DFT results

Crystal & Space group & Case & Method & Remark & Result \\
\hline
Ag2HgCl3I & P1 & - & r2SCAN & without LO-TO splitting & maximum zone-center phonon frequency (no LO-TO splitting) 235 cm⁻¹ \\
TiPdNiGa & F-43m & - & r2SCAN & - & frequency of the lowest Γ-point optical mode (negative values denote imaginary frequencies) 87.46 cm⁻¹ \\
vacancy-ordered double perovskite rubidium hexabromopalladate & - & - & PBEsol & - & computed band gap 0.39 eV \\
Ta2Nb2CN3 & Amm2 & - & HSE06 & - & density of states within about 0.2 eV of the Fermi energy 0.353 states/eV per atom \\
MgCdZn2Te2S2 & P2 & - & evGW@r2SCAN & - & computed band gap 2.33 eV \\
Mg2Pt3As & R-3m & in the unit cell of Mg2Ni3As & HSE06 & - & density of states within about 0.2 eV of the Fermi energy 0.268 states/eV per atom \\
NbCoPb & F-43m & in the unit cell of NbIrPb & DD-PBE0 & - & net magnetic moment μ 0.00 μB/atom \\
NaLuPo2 & R-3m & uniaxial strain ∥ [11-20]: +0.8% & DD-PBE0 & - & computed Eg (direct) 1.970 eV \\